At the r²SCAN+rVV10 level, the reaction SiH4(g) → SiH3* + H* (dissociative adsorption; SiH3 goes to the As atom and H to the Ga atom) at two bonded surface atoms (bare Ga and bare As) on clean GaAs(111)A-2×2 (1.66 nm² cell) shows a length of the newly formed Si-As bond in the product of 2.36 angstrom and a length of the newly formed H-Ga bond in the product of 1.56 angstrom.
At the r²SCAN+rVV10 level, the reaction SiHCl3(g) → SiHCl2* + Cl* (dissociative adsorption; SiHCl2 goes to the As atom and Cl to the Si atom) at the two atoms of one dimer (bare Si and bare As) on otherwise H-covered Si(001)-2×1 (2.36 nm² cell) shows a length of the newly formed Si-As bond in the product of 2.35 angstrom and a length of the newly formed Cl-Si bond in the product of 2.09 angstrom.